## V_Si near the interface of SiO2 on the polar faces of 4H-SiC, model 3, 5.8 Å into the 4H-SiC from interface 1, the Si face, (0001), of 4H-SiC against SiO2, at a site bonded to 4 C
HSE06 results
remark: one site in one model; this method missed its lab check
transition level above valence band of 4H-SiC (-1/-2): 2.50 eV
transition level below conduction band of 4H-SiC (-1/-2): 0.64 eV
transition level above valence band of amorphous SiO2 (-1/-2): 4.94 eV
transition level below conduction band of amorphous SiO2 (-1/-2): 2.53 eV
transition level above valence band of 4H-SiC (-2/-3): 2.91 eV
transition level below conduction band of 4H-SiC (-2/-3): 0.23 eV